| Compound | Symmetry | System | Method | Largest spin moment on one atom [μB] |
|---|---|---|---|---|
| CoSnF6 | I4/m, tetragonal | AFM, alternating (001) planes | DFT (PBEsol) | 2.588 |